First-principles data

When the gas-phase ion-pair formation e⁻ + InMeCl → InMe⁺ + Cl⁻ + e⁻ is calculated with B2GP-PLYP-D3(BJ)//ωB97X-D3(BJ) (remark: not checked against measurements), the thermodynamic energy threshold E_thr at 0 K is 6.52 eV.